Calculated properties

TiSn3Sb5 in C2/m, monoclinic / r²SCAN+rVV10 (remark: the magnetic order is undecided) / magnetization M 0.00 μ_B/atom